{"formula": "tetragonal HfCoSi (hafnium cobalt silicide)", "sg": "I4/mmm", "case": "(100) facet, 3.7 Å thick film", "xc": "MACE-MPA-0 (machine-learned potential)", "surface energy γ [J m⁻²]": 2.23}